Calculated properties

Crystal	Symmetry	Case	Functional	Result
B2 AlCo	-	[001] axis strained uniaxially by +0.75%	PW91	N(E) within ~0.2 eV of E_F 0.414 states/eV per atom
Bi2RuAlO6	P4/mmm	-	revPBE	N(E) within ~0.2 eV of E_F 0.307 states/eV per atom; spin polarization near the Fermi level -26.18 %; maximum local spin moment 0.821 μB
Ga5NAs4	R3m	-	GGA-PBE	N(E) within ~0.2 eV of E_F 0.081 states/eV per atom
L10 PdPt	-	+1.5% equibiaxial strain in (001)	GGA-PBE	N(E) within ~0.2 eV of E_F 1.864 states/eV per atom; ⟨v_F⟩ 3.228 10⁵ m/s; E_strain 3.813 meV atom⁻¹; mean in-plane stress (negative in compression) 2.653 GPa